crystal; space group; case; theory; remark; result
the gas-phase ion-pair formation e⁻ + Ge(NMe2)4 → Ge(NMe2)3⁻ + NMe2⁺ (rearranged) + e⁻; -; -; ωB97M-V//ωB97X-D3(BJ); not checked against measurements; thermodynamic threshold (T = 0 K) 7.02 eV
hexagonal rhenium (Re); P6_3/mmc; lanthanum diffusion by exchange with a vacancy, occupying the Re lattice site, associated with a missing Re atom; r²SCAN; "this method missed its lab check on differences between solutes; may not be converged with the cell's size"; "Q with thermal equilibrium vacancies 3.86 eV; activation energy of diffusion at a fixed vacancy concentration 0.61 eV"
defective BaZrO3 in the perovskite structure with 1 Ba vacancy and 2 Zr-site Nb per 8 f.u.; -; minimum-energy arrangement found, unstressed, SG R-3m, axes of the pseudocubic cell labeled a ≤ b ≤ c, single domain, T = 0 K, fixed strain; r2SCAN+rVV10 with PBEsol's Born charges and ε∞; not checked against measurements; "εr along c between E = −1 and +1 MV/cm 73.0; ΔPc at 1 MV/cm 6.38 μC cm⁻²; energy storage density at 1 MV/cm along c 3.04 J/cm³"
cassiterite (tin dioxide); -; gallium-for-tin substitution, spin state with total moment 2 μB for defect charge +1 and 1 μB for defect charge 0, metastable form of the defect at charge 0; HSE06 + one-dimensional multiphonon theory; "the carrier changes its orbital on the way; from an extrapolated curve; other routes probably dominate; such values missed their lab check badly, and real capture can be far faster"; "direct multiphonon electron capture cross-section at room temperature, charge state +1 7.1e-22 cm²; direct multiphonon electron capture cross-section at 150 K, charge state +1 1.4e-22 cm²; direct multiphonon electron capture cross-section at 450 K, charge state +1 2.5e-21 cm²; electron trapping coefficient at room temperature via direct multiphonon emission, trap charge state +1 prior to capture 1.7e-14 cm³/s; thermal activation energy of σn near 300 K, electron capture at q = +1 0.08 eV"
Au_6 cluster on TiN(111) with F at 100% of the next-layer N sites; -; best structure from the search, no reaction with the substrate; r2SCAN+rVV10; "this method missed its lab check; a larger cell may hold a lower, longer shape; rests on an intact structure that is metastable against reacting with the surface; an idealized termination"; "ΔE of fission into supported clusters of size 4 and 2 3.36 eV; ΔE of fission into supported clusters of size 3 and 3 4.11 eV"
a-InGaZnO4 surface, OH coverage 6.9 nm⁻²; -; "reaction O-H* + O-SiH2I* → (O)2SiH2* + HI (later ligand exchange; following O-H* + SiH2I2 → O-SiH2I* + HI; the grafted Si is bonded to one O of the surface), 1.16 nm² surface cell"; transition-state theory on rev-vdW-DF2//r2SCAN+rVV10; "r2SCAN+rVV10 missed its lab check on barriers; one patch of a glass that a learned potential made; the forward barrier counts from a state in which a bond has already changed; the saddle may be that of another motion; this method's largest rise lies between other states"; "log10 k (s⁻¹) for barrier crossing starting from an intermediate, 100 °C 7.5; log10 k (s⁻¹) for barrier crossing starting from an intermediate, 200 °C 8.7; log10 k (s⁻¹) for barrier crossing starting from an intermediate, 300 °C 9.5; log10 k (s⁻¹) for barrier crossing starting from an intermediate, 400 °C 10.0"
Al-doped polar orthorhombic HfO2 (Pca2₁) with Al on 12.5% of cation sites and charge-compensating vacancies on 3.12% of O sites; -; biaxially strained (0%) (001) film, single Hf28Al4O62 SQS, coherent polarization reversal, O-crossing path through Pbcm (cation planes traversed); r2SCAN+rVV10; "this method missed its lab check; a more distorted form of the stress-free polar phase is lower; real films switch at far lower fields"; "ideal coercive field from the steepest point of the switching energy profile, forward 19.4 MV/cm; Ec,int from the path's maximum slope, backward direction 18.4 MV/cm"
zinc-blende AlAs; F-43m; O on As's site next to Si on Al's site, charge 0, C3v symmetry, local vibrational mode: the 3rd highest of 8, 2-fold degenerate, in a phonon gap; r²SCAN; less sure, as it changed much with one k-point; mode kinetic energy fraction on the 3rd-largest contributor of 3 nearby Al atoms 0.03
amorphous oxide of In and Ga in the atomic ratio 3:1; -; "O atom (bonded to 4 In; 3.35 Å from the defect) at an O vacancy (charge +2; the missing O was bonded to 2 In and 1 Ga; nearest metals Ga at 2.1 Å, In at 2.5 Å, In at 2.7 Å, In at 3.1 Å and In at 3.2 Å)"; LAK on r2SCAN geometries; "such values missed their lab check; a learned potential made the glass; the sign means little, as η is near 1"; C_Q(¹⁷O) -1.00 MHz
tetragonal hafnium silicate (HfSiO4); I4_1/amd; phosphorus-for-silicon substitution next to a silicon-on-hafnium antisite, charge -1, atom: O with 1 P at 1.50 Å and 1 Hf at 2.19 Å, 1.5 Å from the defect; HSE06 ΔSCF on r2SCAN geometries; such values missed their lab check; O 1s core-electron binding energy shift (ΔCEBE) relative to the pristine lattice -0.20 eV
amorphous SiO2 with 1.4 free OH per nm²; -; one impact of a neutral 5 eV Cl atom, incident along the normal, on a line that passes 0.34 Å from O 0.6 Å below the top and 1.46 Å from Si 1.2 Å below the top, slab at 0 K, depths below the host's highest atom, negative above it; r2SCAN molecular dynamics; "the total energy wasn't well conserved; one trajectory, not a mean; a learned potential made the glass"; "potential energy gained by the system at time 112.1 fs 1.73 eV; potential energy gained by the system at time 152.6 fs 1.82 eV; potential energy gained by the system at time 193.1 fs 1.81 eV; potential energy gained by the system at time 233.6 fs 1.28 eV"
Ga3AlP4; P-43m; interstitial Cu, an ordered alloy, with the pure elements as reservoirs; rev-vdW-DF2 with HSE06 band edges; "a lower state may be missing; not checked against measurements"; "formation energy with the Fermi level at midgap 1.58 eV; defect charge state q (EF at midgap) 1 e"
Si,Ce-codoped polar orthorhombic HfO2 (Pca2₁) with 3.12% Si and 3.12% Ce on the cation sites; -; stress-free, single Hf30SiCeO64 special quasirandom structure, collective polarization reversal through the nonpolar tetragonal intermediate; LDA; "the same calculation in r2SCAN+rVV10 missed its lab check; the tetragonal structure is distorted; real films switch at far lower fields"; "ideal coercive field from the steepest point of the switching energy profile, forward 15.3 MV/cm; Ec,int from the path's maximum slope, backward direction 14.2 MV/cm"
a-InGaZnO (In:Ga:Zn = 2:1:3); -; "O atom (bonded to 2 In, 1 Ga and 1 Zn; 3.63 Å from the defect) at interstitial H (charge +1; as a hydroxyl; nearest metals Ga at 2.4 Å, In at 2.5 Å, Zn at 2.6 Å, Zn at 2.7 Å and In at 3.2 Å)"; LAK on r2SCAN geometries; "such values missed their lab check; a learned potential made the glass; includes a lasting rearrangement of the glass"; C_Q(¹⁷O) 2.34 MHz
β-Si3N4 (0001) surface without adsorbates; -; "surface N atom (bonded to 2 Si, and to Al of the adsorbate; 0.2 Å below the adsorbate-free surface's top heavy atom; N-Si 1.68 to 1.70 Å, N-adsorbate Al 1.98 Å) beside the adsorbed product of the step AlMe2(OiPr) → AlMe(OiPr)* + Me*, 0.67 nm⁻² coverage"; PBEsol ΔSCF on r2SCAN+rVV10 geometries; "its lab check passed, but had no case like this; the surface is metastable, as it has a lower form; the product may have lower forms"; "binding energy Eb of the nitrogen 1s level with respect to the vacuum level of the surface without adsorbates (calibrated to one measured line) 402.13 eV; ΔEB(N 1s) relative to the substrate line -0.68 eV"
Mn_6 cluster on the clean NiAl(110) surface; -; unreacted on the surface; r2SCAN+rVV10; "this method missed its lab check; its magnetic state differs between methods"; E_upright/heaped − E_flat 0.67 eV
corundum (aluminum oxide); -; carbon-for-oxygen substitution next to a silicon-for-aluminum substitution, charge +1, spin 1, about C1 symmetry, nucleus: O with 4 Al at 1.85 to 1.99 Å, 2.66 Å from the atom with the most spin; PBEsol on HSE06 geometries; -; "isotropic ¹⁷O HFCC -7.33 MHz; anisotropic ¹⁷O hyperfine coupling constant b (A∥ = a + 2b) -4.83 MHz; nuclear quadrupole coupling constant of ¹⁷O 1.92 MHz; N↑ − N↓ in the atom's Voronoi cell 0.058 electrons"
interstitial H near the interface of pseudomorphic Ge on Si(001); -; 6.8 Å from interface 1 into the Si, q = +1: bonded to 2 Si, q = -1: bonded to 1 Si; HSE06; "one site in one model; one charge is only metastable; this method missed its lab check"; "(+1/0) charge transition level above the Ge VBM -0.03 eV; energy from the +1/0 defect level up to the conduction band minimum of germanium 0.48 eV; (+1/0) charge transition level above the Si VBM 0.93 eV; energy from the +1/0 defect level up to the conduction band minimum of silicon 0.19 eV; (+1/-1) charge transition level above the Ge VBM -0.19 eV; energy from the +1/-1 defect level up to the conduction band minimum of germanium 0.64 eV"
diffusion of the pair of substitutional Cl and a vacancy on N sites along the (10-12) twin boundary in WC-type TaN; -; -; RPBE; "not checked against measurements; not relaxed in its magnetic state"; "lowest activation energy for migration along the boundary minus that in the bulk -0.61 eV; migration barrier in the easiest direction minus the bulk's, plus the segregation energy -4.88 eV"
amorphous oxide of In and Ga in the atomic ratio 2:1; -; "Ga atom (bonded to 5 O; 2.91 Å from the defect) at an O vacancy holding one H (charge -1; as H on metal; the missing O was bonded to 2 In and 2 Ga; nearest metals In at 1.6 Å, In at 2.0 Å, Ga at 2.2 Å, Ga at 3.0 Å and Ga at 3.3 Å)"; LAK on r2SCAN geometries; "such values missed their lab check; a learned potential made the glass; it may ionize in a larger cell; metals trap two of the electrons, and in HSE06 such forms are almost never as stable as charge +1; includes a lasting rearrangement of the glass"; C_Q(⁷¹Ga) -19.9 MHz
gas-phase reaction Al(CH3O)Cl2 + CH3OH → Al(CH3O)2Cl + HCl; -; -; collision-limit rate theory on PW6B95-D3(BJ)//ωB97X-D3(BJ); "the same calculation in ωB97M-V missed its lab check on rates; no saddle was found, and the real rate may be far lower; the pair may be trapped as a complex"; "log10 of an upper limit on the rate constant (cm³ molecule⁻¹ s⁻¹) at 100 °C in the high-pressure limit -13.5; log10 of an upper limit on the rate constant (cm³ molecule⁻¹ s⁻¹) at 200 °C in the high-pressure limit -12.9; log10 of an upper limit on the rate constant (cm³ molecule⁻¹ s⁻¹) at 300 °C in the high-pressure limit -12.5; log10 of an upper limit on the rate constant (cm³ molecule⁻¹ s⁻¹) at 400 °C in the high-pressure limit -12.2"
H diffusion into the Mo(100) surface; -; most weakly bound H of a 10.1 atoms/nm² adlayer (8 per cell), others left on the surface, from its most stable surface site to the most stable site up to 2.15 Å deep, no tunneling; r2SCAN+rVV10 + harmonic transition-state theory on rescaled rev-vdW-DF2 geometries and vibrations; "not checked against measurements; the saddle leads to a state with another adatom moved"; "log10 of the rate coefficient in 1/s at 200 °C 2.9; log10 of the rate coefficient in 1/s at 300 °C 4.7; log10 of the rate coefficient in 1/s at 400 °C 6.0"
cubic ruthenium aluminide (RuAl); Pm-3m; beryllium diffusion by exchange with a vacancy, occupying the Al lattice site, associated with a missing Al atom; r²SCAN; "this method missed its lab check; an upper bound; the vacancy wasn't relaxed in its final electronic state"; activation energy of diffusion at a fixed vacancy concentration 3.15 eV
reaction AlH(Me-amd)* → Al(Me-amd)* + H* on Al/Cu-terminated η2-CuAl(001) (axes b < c < a); -; Me-amd: N,N'-dimethylacetamidinate; RPBE//rev-vdW-DF2; the barrier may be too low, as DFT didn't follow the whole path; barrier height from the adsorbed reactant to the transition state 1.13 eV
isolated Au(ads) on biaxially strained Ir(111) (ε = −3%, compressive); -; -; PBEsol; the same calculation in r2SCAN+rVV10 missed its lab check on metal adatoms; atomic adsorption energy with respect to the isolated atom (negative means binding) -3.201 eV
otherwise H-terminated Ge(001)-(2×1); -; "reaction GeCl4(g) → GeCl3* + Cl* (dissociative adsorption; GeCl3 goes to the Ge atom and Cl to the Sn atom) at the two atoms of one dimer (bare Ge and bare Sn), 2.56 nm² surface cell"; rev-vdW-DF2//r2SCAN+rVV10; not checked against measurements; "reactant adsorption energy (negative if bound) -0.43 eV; reaction energy at the most stable site found, from separated reactants to product -2.04 eV"
Pt(111), with a quarter layer of O in fcc hollows (2×2); -; "C atom (in C10H9Ru; bonded to 2 C and Ru, and to Pt of the surface) of the adsorbed product of the step RuCp2 → C10H9Ru* + H* (RuCp2 dissociates at a C-H bond of a ring), coverage 0.94 per nm²"; r2SCAN ΔSCF on r2SCAN+rVV10 geometries; "not checked against measurements; the program warned about the relaxation's electronic state; the product may have lower forms"; "C 1s CLS (reference: C bonded to H, 2 C and Ru in RuCp2 gas, adsorbate-free surface WF added) 0.07 eV; initial-state part of the C 1s shift (relative to C bonded to H, 2 C and Ru in gaseous RuCp2, after adding the adsorbate-free surface's work function) 2.95 eV; final-state (screening) part of the C 1s shift (relative to C bonded to H, 2 C and Ru in gaseous RuCp2, after adding the adsorbate-free surface's work function) -2.88 eV"
protonolysis reaction PtCl2(CO)2 + (CH3)2NNH2 → Pt(CH3N(CH3)NH)Cl(CO)2 + HCl in the gas phase; -; -; transition-state theory with Eckart tunneling on ωB97M-V//ωB97X-D3(BJ); this method missed its lab check on rates; "log₁₀ of the second-order rate constant (cm³ molecule⁻¹ s⁻¹) in the infinite-pressure limit at 100 °C -36.1; log₁₀ of the second-order rate constant (cm³ molecule⁻¹ s⁻¹) in the infinite-pressure limit at 200 °C -31.8; log₁₀ of the second-order rate constant (cm³ molecule⁻¹ s⁻¹) in the infinite-pressure limit at 300 °C -29.0; log₁₀ of the second-order rate constant (cm³ molecule⁻¹ s⁻¹) in the infinite-pressure limit at 400 °C -26.9"
reaction Ni(Me-amd)* + H* → Ni* + HMe-amd* on Al-terminated Ni2Al3(10-11); -; HMe-amd: N,N'-dimethylacetamidine, Me-amd: N,N'-dimethylacetamidinate; optB88-vdW//rev-vdW-DF2; the same calculation in rev-vdW-DF2 missed its lab check; E_act vs. separately adsorbed reactants 1.68 eV
gaseous ScCpBr; -; name: bromo(cyclopentadienyl)scandium; ωB97M-V//ωB97X-D3(BJ); not checked against measurements; AIE 6.15 eV
aqueous cleavage of the Si-O bond of Si(OH)3-OCH3 (a cluster model of deposited SiO2) by H3PO4; -; with 3 extra explicit water molecules and 1 M etchant, via an associative route; B3LYP-D4/C-PCM; this method missed its lab check; free-energy increase ΔG at 25 °C between the two states identified by ωB97M-V as setting the barrier 63.8 kJ/mol
Sb_Si near the Si4O5N2/Si(001) interface; -; site with 1 N and 3 O neighbors in amorphous Si4O5N2, 1.2 Å away from interface 2; HSE06; "one site in one model; not converged with the cell's size; this method missed its lab check"; Hubbard U of the defect level, U_eff, with q = 0 as the middle charge state 0.17 eV